Calculated properties

compound  symmetry  case  functional  result
Pt2Mo-type Ni2V  -  -  TPSS  density of states within about 0.2 eV of the Fermi level 0.842 states/eV per atom; mean Fermi velocity 3.546 10⁵ m/s
S4Se3Zn7  R3m, No. 160  biaxial ε∥ = +0.8%, (0001) plane  r2SCAN  strain normal to the (0001) plane -0.465 %